* gaseous SbBr3⁻, doublet, anion of: antimony tribromide: ωB97X-D3(BJ) shortest Sb-Br distance (center to ligand) 2.510 Å, longest Sb-Br distance (center to ligand) 2.732 Å, smallest Br-Sb-Br angle 91 degrees, largest Br-Sb-Br angle 178 degrees